Simulation summary

the zinc scandium selenide ZnScSe2 (R-3m, rhombohedral) was studied in r2SCAN, where its D_calc equals 5.433 g/cm^3, its mean nearest-neighbour distance equals 2.737 Å, its a-axis lattice constant equals 3.770 Å, its cell parameter along the c axis equals 19.99 Å and its ⟨d⟩ from the Zn site to its 6 NNs equals 2.749 Å.
Ti4Ni4In2SbAs (I-4) was studied in HSE06, where its D_calc equals 7.203 g/cm^3, its mean nearest-neighbour distance equals 2.465 Å, its a-axis lattice constant equals 5.812 Å, its cell parameter along the c axis equals 11.64 Å and its ⟨d⟩ from the As site to its 4 NNs equals 2.405 Å.
Ga3NP2 (Pmm2) was studied in r2SCAN, where its D_calc equals 4.663 g/cm^3, its mean nearest-neighbour distance equals 2.138 Å, its a-axis lattice constant equals 3.636 Å, its b-axis lattice constant equals 10.97 Å, its cell parameter along the c axis equals 5.092 Å and its ⟨d⟩ from the P site to its 4 NNs equals 2.325 Å.
Within r2SCAN, Zn2MgSTeSe (C2, monoclinic) is found to have a D_calc of 4.421 g/cm^3, a mean nearest-neighbour distance of 2.468 Å, an a-axis lattice constant of 5.826 Å, a b-axis lattice constant of 17.42 Å, a cell parameter along the c axis of 5.830 Å and a conventional unit cell angle β of 90.41 deg.
the platinum manganese sulfide PtMnS4 (P2/m, monoclinic) was studied in r2SCAN+rVV10 (remark: not the ground state), where its D_calc equals 5.557 g/cm^3, its mean nearest-neighbour distance equals 2.359 Å, its a-axis lattice constant equals 5.485 Å, its b-axis lattice constant equals 3.461 Å, its cell parameter along the c axis equals 5.955 Å and its conventional unit cell angle β equals 90.27 deg.
Within r2SCAN, BaSbBiO6 (P312) is found to have a D_calc of 6.250 g/cm^3, a mean nearest-neighbour distance of 2.095 Å, an a-axis lattice constant of 5.469 Å, a cell parameter along the c axis of 5.786 Å and a ⟨d⟩ from the Sb site to its 6 NNs of 2.002 Å.
Within r2SCAN, BiCa4S2Br (I4/mmm, tetragonal) is found to have a D_calc of 3.898 g/cm^3, a mean nearest-neighbour distance of 3.004 Å, an a-axis lattice constant of 6.014 Å, a cell parameter along the c axis of 12.09 Å and a mean bond length at the S site for 6-fold coordination of 3.012 Å.
intermetallic SrAuZnGa (R3m, rhombohedral) was studied in r2SCAN, where its D_calc equals 7.395 g/cm^3, its mean nearest-neighbour distance equals 2.785 Å, its a-axis lattice constant equals 4.448 Å, its cell parameter along the c axis equals 16.50 Å and its ⟨d⟩ from the Au site to its 6 NNs equals 2.685 Å.
Within HSE06, Sn3NO4F3 (R3, rhombohedral) is found to have a D_calc of 3.933 g/cm^3, a mean nearest-neighbour distance of 1.757 Å, a shortest O nearest-neighbour distance of 1.243 Å and a longest O–neighbour distance in the first coordination sphere of 2.117 Å.
Experimentally, AuAl (monoclinic B31, P21/m) has a density of 10.7 g/cm³. Within r2SCAN, intermetallic AuAl (P63/mmc, hexagonal) is found to have a D_calc of 10.14 g/cm^3, a mean nearest-neighbour distance of 2.644 Å, an a-axis lattice constant of 3.876 Å, a cell parameter along the c axis of 5.635 Å and a ⟨d⟩ from the Al site to its 6 NNs of 2.644 Å.
Ca2RuPt3 (R-3m) was studied in PBEsol, where its D_calc equals 11.79 g/cm^3, its mean nearest-neighbour distance equals 2.805 Å, its a-axis lattice constant equals 5.371 Å, its cell parameter along the c axis equals 12.96 Å and its ⟨d⟩ from the Ru site to its 6 NNs equals 2.658 Å.
CoPdAg2In (P3m1) was studied in r2SCAN, where its D_calc equals 9.036 g/cm^3, its mean nearest-neighbour distance equals 2.670 Å, its a-axis lattice constant equals 4.286 Å, its cell parameter along the c axis equals 5.728 Å and its ⟨d⟩ from the Ag site to its 11 NNs equals 2.891 Å.
ZnK2GeO4 (I-4, tetragonal) was studied in r2SCAN, where its D_calc equals 3.843 g/cm^3, its mean nearest-neighbour distance equals 2.024 Å, its a-axis lattice constant equals 5.700 Å, its cell parameter along the c axis equals 7.452 Å and its ⟨d⟩ from the Zn site to its 4 NNs equals 1.957 Å.
Within r2SCAN, CaBaCO3F2 (P63/mmc, hexagonal) is found to have a D_calc of 4.255 g/cm^3, a mean nearest-neighbour distance of 1.821 Å, an a-axis lattice constant of 4.942 Å, a cell parameter along the c axis of 10.16 Å and a ⟨d⟩ from the Ca site to its 5 NNs of 2.359 Å.
PtTi2S4Se2 (P3m1, trigonal) was studied in r2SCAN+D3(BJ), where its D_calc equals 5.289 g/cm^3, its mean nearest-neighbour distance equals 2.440 Å, its a-axis lattice constant equals 3.505 Å, its cell parameter along the c axis equals 17.03 Å and its ⟨d⟩ from the Ti site to its 6 NNs equals 2.465 Å.
Experiment gives unstrained Pt (fcc, Fm-3m) a density of 21.4 g/cm³ (293 K). Pt (Fm-3m) (-0.5% biaxial strain in the (110) plane) was studied in r2SCAN, where its D_calc equals 21.25 g/cm^3, its mean nearest-neighbour distance equals 2.772 Å, its shortest Pt nearest-neighbour distance equals 2.772 Å, its longest Pt–neighbour distance in the first coordination sphere equals 2.806 Å and its ε⊥ (normal to the (110) plane) equals 0.739 %.
Hf2SbS (R3m) was studied in r2SCAN, where its D_calc equals 10.53 g/cm^3, its mean nearest-neighbour distance equals 2.634 Å, its a-axis lattice constant equals 3.737 Å, its cell parameter along the c axis equals 19.98 Å and its ⟨d⟩ from the Hf site to its 3 NNs equals 2.545 Å.
Ba3Ag2Cd2As4 (P-3m1) was studied in PBEsol, where its D_calc equals 6.516 g/cm^3, its mean nearest-neighbour distance equals 2.858 Å, its a-axis lattice constant equals 4.540 Å, its cell parameter along the c axis equals 16.45 Å and its ⟨d⟩ from the Ag site to its 3 NNs equals 2.621 Å.
Within r2SCAN, intermetallic AuGaSn (F-43m, cubic) is found to have a D_calc of 9.670 g/cm^3, a mean nearest-neighbour distance of 2.780 Å, an a-axis lattice constant of 6.421 Å and a ⟨d⟩ from the Au site to its 8 NNs of 2.780 Å.
CsSbBr6 (R-3, rhombohedral) was studied in r2SCAN, where its D_calc equals 4.220 g/cm^3, its mean nearest-neighbour distance equals 2.735 Å, its a-axis lattice constant equals 10.36 Å, its cell parameter along the c axis equals 9.318 Å and its average first-shell bond length around the Br site equals 2.585 Å.
Within r2SCAN, the zinc molybdenum oxide Zn3MoO6 (R3, rhombohedral) is found to have a D_calc of 5.976 g/cm^3, a mean nearest-neighbour distance of 1.895 Å, an a-axis lattice constant of 5.183 Å, a cell parameter along the c axis of 13.90 Å and a ⟨d⟩ from the Zn site to its 6 NNs of 2.166 Å.
Within HSE06, the barium hafnium lead oxide BaHfPb2O6 (P4mm, tetragonal) is found to have a D_calc of 9.189 g/cm^3, a mean nearest-neighbour distance of 2.209 Å, an a-axis lattice constant of 4.194 Å, a cell parameter along the c axis of 8.487 Å and an average first-shell bond length around the Hf site of 2.009 Å.
Ge3Pb3C2 (R3m, rhombohedral) was studied in r2SCAN, where its D_calc equals 8.277 g/cm^3, its mean nearest-neighbour distance equals 2.284 Å, its a-axis lattice constant equals 3.521 Å, its cell parameter along the c axis equals 48.39 Å and its ⟨d⟩ from the Pb site to its 4 NNs equals 3.069 Å.
Hg2PbSeTe2 (P3m1, trigonal) was studied in r2SCAN+rVV10, where its D_calc equals 9.325 g/cm^3, its mean nearest-neighbour distance equals 2.998 Å, its a-axis lattice constant equals 4.308 Å, its cell parameter along the c axis equals 10.44 Å and its average first-shell bond length around the Hg site equals 2.993 Å.